| Formula | Space group | System | measured | Theory | Remark | Result |
|---|---|---|---|---|---|---|
| inverse Heusler Mn₂CoGe | F4̄3m, No. 216 | - | - | DFT-PBEsol | doubtful | density of electronic states g(E) within roughly 0.4 eV on either side of the Fermi level 0.781 states/eV per atom; near-EF spin polarization 63.20 %; maximum site-projected spin moment 2.611 μ_B |
| CoMoSi₄ | Cmmm, No. 65 | - | - | DFT-PBEsol | - | density of electronic states g(E) within roughly 0.4 eV on either side of the Fermi level 0.605 states/eV per atom; near-EF spin polarization -3.57 %; maximum site-projected spin moment 0.376 μ_B |
| SrCaIr₃O₈ | R3m, No. 160 | - | - | LAK | doubtful: the average over energy may be far from the value at the Fermi level itself, and can even change the other way | density of electronic states g(E) within roughly 0.4 eV on either side of the Fermi level 0.437 states/eV per atom |
| TaWMo₂ | Fm3̄m, No. 225 | neutral molybdenum vacancy, 32-atom cell | - | r2SCAN+rVV10 | - | density of electronic states g(E) within roughly 0.4 eV on either side of the Fermi level 0.551 states/eV per atom |
| GeSi3 | R-3 | In substituting for Ge, 1 in 8 | - | TPSS | - | density of electronic states g(E) within roughly 0.4 eV on either side of the Fermi level 0.150 states/eV per atom |
| ordered Zr₁.₅Ti₀.₅N | Amm2, No. 38 | neutral nitrogen vacancy (next to 2 Ti and 4 Zr), 24-atom cell | - | DFT-r2SCAN | - | density of electronic states g(E) within roughly 0.4 eV on either side of the Fermi level 0.584 states/eV per atom |
| NiRu₃GeSi | Pmn2₁, No. 31 | - | - | DFT-r2SCAN | - | density of electronic states g(E) within roughly 0.4 eV on either side of the Fermi level 0.760 states/eV per atom; enthalpy of mixing ΔH_mix from the Pmn21 end members Ni₄GeSi and Ru₄GeSi 33.33 meV/atom |
| ordered Sn₀.₂₅Si₀.₂₅Ge₀.₅ | R3m, No. 160 | - | - | LAK | - | density of electronic states g(E) within roughly 0.4 eV on either side of the Fermi level 0.028 states/eV per atom |
| RuNiAl₂ | Fm3̄m, No. 225 | - | - | MS2 | - | density of electronic states g(E) within roughly 0.4 eV on either side of the Fermi level 0.350 states/eV per atom |
| Co4NiSi10 | C2/m | Ge substituting for Si (site 4 of 5), 1 in 30 | - | DFT-PBE | - | density of electronic states g(E) within roughly 0.4 eV on either side of the Fermi level 0.292 states/eV per atom |
| TaMoS₂Te₂ | P6̄m2, No. 187 | neutral interstitial copper, 24-atom cell | - | DFT-PBE | - | density of electronic states g(E) within roughly 0.4 eV on either side of the Fermi level 0.568 states/eV per atom |
| Hf₆Zr₈ON₁₃ | P1̄, No. 2 | - | - | optB88-vdW | - | density of electronic states g(E) within roughly 0.4 eV on either side of the Fermi level 0.321 states/eV per atom |
| tetragonal dimanganese arsenide | - | - | ordered moment = 3.7 μB (for Mn, site I, neutron diffraction) | DFT-r2SCAN | - | density of electronic states g(E) within roughly 0.4 eV on either side of the Fermi level 0.575 states/eV per atom; near-EF spin polarization -12.59 %; maximum site-projected spin moment 3.956 μ_B |
| Pt₂CoNiCu₄Al₈ | Fmm2, No. 42 | - | - | WC | - | density of electronic states g(E) within roughly 0.4 eV on either side of the Fermi level 0.306 states/eV per atom |
| Ti4VCN4 | R3m | O substituting for N (site 3 of 4), 25% O | - | DFT (LDA) | - | density of electronic states g(E) within roughly 0.4 eV on either side of the Fermi level 0.548 states/eV per atom; near-EF spin polarization 4.94 %; M_tot per cell 0.493 μ_B; maximum site-projected spin moment 0.367 μ_B |
| Hf4CN3 | Cmmm | - | - | DFT (LDA) | - | density of electronic states g(E) within roughly 0.4 eV on either side of the Fermi level 0.258 states/eV per atom |
| Ta₂NbN₃ | P6̄, No. 174 | carbon incorporated on the nitrogen sublattice, 1 in 18 | - | DFT-r2SCAN | - | density of electronic states g(E) within roughly 0.4 eV on either side of the Fermi level 0.096 states/eV per atom |
| IrCuAl₂ | P4/mmm, No. 123 | zinc incorporated on the aluminum sublattice, 6.25% Zn | - | DFT-r2SCAN | - | density of electronic states g(E) within roughly 0.4 eV on either side of the Fermi level 0.249 states/eV per atom |
| ordered Cu₃P₀.₅As₀.₅ | P4/mmm, No. 123 | - | - | DFT-PBEsol | - | density of electronic states g(E) within roughly 0.4 eV on either side of the Fermi level 0.291 states/eV per atom |
| LiMg₂Pt | Fm3̄m, No. 225 | - | - | DFT-r2SCAN | - | density of electronic states g(E) within roughly 0.4 eV on either side of the Fermi level 0.326 states/eV per atom |
| NaTiO₂ | R3m, No. 160 | - | - | DFT-r2SCAN | - | density of electronic states g(E) within roughly 0.4 eV on either side of the Fermi level 0.482 states/eV per atom |
| NiAs-type chromium(II) telluride(112̄0) surface | - | 8.2 Å film | - | RPBE | - | density of electronic states g(E) within roughly 0.4 eV on either side of the Fermi level 0.474 states/eV per atom; near-EF spin polarization 75.85 %; maximum site-projected spin moment 3.741 μ_B |
| fcc nickel | - | neutral interstitial nickel, 27-atom cell | - | DFT-PBEsol | - | density of electronic states g(E) within roughly 0.4 eV on either side of the Fermi level 1.461 states/eV per atom; near-EF spin polarization -60.83 %; M_tot per cell 16.52 μ_B; maximum site-projected spin moment 0.728 μ_B |
| Ru₄GeB | P4mm, No. 99 | - | - | optB86b-vdW | - | density of electronic states g(E) within roughly 0.4 eV on either side of the Fermi level 0.837 states/eV per atom |